DFT results

At the HSEsol level, rhombohedral trinickel carbide ((10$\bar{1}$0) biaxial strain, ε$_{∥}$ = +2%, ε$_{⊥}$ = 0) shows a calculated band gap of 0.00 eV. At the HISS level, CuAgCdSnS2Te2 (space group C2) shows a calculated band gap of 0.97 eV.